DFT results

Within PET-MAD-S 1.6 (machine-learned potential), Na2BeGeSe2S2 (C2) is found to have a polycrystalline transverse sound velocity of 2.268 km/s and a Debye temperature from elastic constants of 267.8 K.

Zr4Si4SeS3 (I4mm) was studied in GGA-PBEsol, where its polycrystalline transverse sound velocity equals 4.019 km/s and its Debye temperature from elastic constants equals 515.7 K.